Simulation summary

Compound & Method & Remark & BDE(0 K) [eV] \\
\hline
gas-phase dissociation AlMe(OMe)2 → Al(OMe)2 + CH3 & CCSD(T)//ωB97X-D3(BJ) & not checked against measurements & 3.60 \\